{"formula": "YIrZn", "sg": "P31m", "case": "neutral Y-on-Ir antisite (next to 3 Y and 6 Zn), 27-atom cell, from the pure elements", "xc": "hybrid DFT (HSE06)", "remark": "doubtful: it includes the strain energy of another functional's geometry", "energy of formation [eV]": 3.65}
{"formula": "V6Ge2P", "sg": "No. 157", "case": "neutral Ge antisite on the vanadium site (Ge(V)) (13-fold site), 27-atom host supercell, chemical potentials taken from the elemental phases", "xc": "r²SCAN+D3(BJ)", "energy of formation [eV]": 2.22}
{"formula": "Sn2In3AuS8", "sg": "R3m", "case": "neutral S vacancy (next to 3 In and 1 Sn), 28-atom cell, from the pure elements", "xc": "DFT (PBEsol)", "energy of formation [eV]": 1.21}
{"formula": "TiTe2", "sg": "P63mc", "case": "neutral Te vacancy (site 2 of 2), 24-atom cell, Te-rich", "xc": "HSE06+D3(BJ)", "remark": "doubtful: it includes the strain energy of another functional's geometry", "energy of formation [eV]": 3.25}
{"formula": "HfTiMoCu", "sg": "P4mm", "case": "neutral Mo vacancy, 32-atom cell, from the pure elements", "xc": "PET-OMAD-S (machine-learned potential)", "energy of formation [eV]": 1.66}
{"formula": "Cs2LuAgCl6", "sg": "No. 225", "case": "neutral Lu vacancy defect (VLu), 40-atom host supercell, chemical potentials taken from the elemental phases", "xc": "PBEsol+D3", "remark": "doubtful: it includes the strain energy of another functional's geometry", "energy of formation [eV]": 9.63}
{"formula": "Cu4BiP10", "sg": "No. 160", "case": "neutral Bi antisite on the Cu site (BiCu) (3-fold site), 30-atom host supercell, chemical potentials taken from the elemental phases", "xc": "DFT (r2SCAN)", "energy of formation [eV]": 2.20}
{"formula": "Y6In5Ga", "sg": "C2/m", "case": "neutral Y vacancy (next to 1 Ga, 7 In and 6 Y), 36-atom cell, from the pure elements", "xc": "DFT (r2SCAN)", "energy of formation [eV]": 1.41}
{"formula": "SnGeSi4", "sg": "I-4m2", "case": "neutral Ge-on-Si antisite (next to 2 Ge and 2 Si), 30-atom cell, from the pure elements", "xc": "DFT (PBEsol)", "energy of formation [eV]": -0.02}
{"formula": "SiSn", "sg": "No. 44", "case": "neutral Sn vacancy defect (VSn) (site 3 of 5), 30-atom simulation cell, Sn-rich chemical potentials", "xc": "DFT (r2SCAN)", "remark": "doubtful: a label or description may not fit the structure that was computed", "energy of formation [eV]": 2.28}
{"formula": "Pt7Al", "sg": "Fm-3m", "case": "neutral Pt vacancy (next to 12 Pt), 32-atom cell, Al-rich", "xc": "DFT (PBEsol)", "energy of formation [eV]": 1.05}
{"formula": "ScAsO3", "sg": "No. 160", "case": "neutral Sc vacancy defect (VSc), 35-atom host supercell, chemical potentials taken from the elemental phases", "xc": "DFT (PBEsol)", "energy of formation [eV]": 9.82}
{"formula": "Hf3GaN2", "sg": "No. 194", "case": "neutral interstitial C atom (C(i)), 48-atom host supercell, chemical potentials taken from the elemental phases", "xc": "DFT-LDA", "remark": "doubtful: it includes the strain energy of another functional's geometry", "energy of formation [eV]": 1.84}
{"formula": "GaAl2PSb2", "sg": "No. 156", "case": "neutral P antisite on the Sb site (PSb) (next to 3 Al and 1 Ga), 54-atom host supercell, chemical potentials taken from the elemental phases", "xc": "r²SCAN+SOC", "remark": "doubtful: it includes the strain energy of another functional's geometry", "energy of formation [eV]": -0.78}
{"formula": "CaB2H8", "sg": "P42/m", "case": "neutral Ca vacancy, 44-atom cell, from the pure elements", "xc": "DFT-LDA", "remark": "doubtful: it includes the strain energy of another functional's geometry", "energy of formation [eV]": 9.19}
{"formula": "LaTa2Ir2", "sg": "I4/mmm", "case": "neutral La-on-Ta antisite, 25-atom cell, from the pure elements", "xc": "DFT (PBEsol)", "energy of formation [eV]": 1.07}
{"formula": "cubic MoYRa2O6", "sg": "Fm-3m", "case": "neutral antisite Y on the Ra sublattice, vs. pure elements, 30 atoms/cell", "xc": "DFT (r2SCAN)", "remark": "doubtful: the cell's symmetry or starting geometry may have kept it from a lower structure", "energy of formation [eV]": 1.64}
{"formula": "Mg4NiCu2", "sg": "R-3m", "case": "neutral Mg-on-Ni antisite, 28-atom cell, from the pure elements", "xc": "hybrid DFT (HSE06)", "remark": "doubtful: it includes the strain energy of another functional's geometry", "energy of formation [eV]": 0.79}
{"formula": "NiAu2Sb6", "sg": "No. 162", "case": "neutral Au vacancy defect (VAu), 27-atom host supercell, chemical potentials taken from the elemental phases", "xc": "hybrid DFT (HSE06)", "remark": "doubtful: it includes the strain energy of another functional's geometry", "energy of formation [eV]": 0.83}
{"formula": "barium orthothiosilicate", "sg": "No. 11", "case": "neutral S antisite on the Si site (SSi), 28-atom host supercell, chemical potentials taken from the elemental phases", "xc": "DFT (r2SCAN)", "energy of formation [eV]": 4.63}
{"formula": "Cd5HgSe4Te2", "sg": "No. 8", "case": "neutral Cd antisite on the Te site (CdTe) (next to 4 Cd), 36-atom host supercell, chemical potentials taken from the elemental phases", "xc": "DFT (r2SCAN)", "energy of formation [eV]": 2.93}
{"formula": "Nb2TiSiC4", "sg": "No. 156", "case": "neutral Nb vacancy defect (VNb) (site 1 of 2), 32-atom host supercell, chemical potentials taken from the elemental phases", "xc": "DFT (PBEsol)", "energy of formation [eV]": 4.16}
{"formula": "TaNi5", "sg": "No. 216", "case": "neutral Ni antisite on the Ta site (NiTa), 24-atom simulation cell, Ni-rich chemical potentials", "xc": "DFT-LDA", "remark": "doubtful: it includes the strain energy of another functional's geometry", "energy of formation [eV]": 1.96}
{"formula": "Ge10SiC", "sg": "No. 8", "case": "neutral native Ge interstitial (Ge(i)), 36-atom host supercell, chemical potentials taken from the elemental phases", "xc": "MS1", "remark": "doubtful: it includes the strain energy of another functional's geometry", "energy of formation [eV]": 0.77}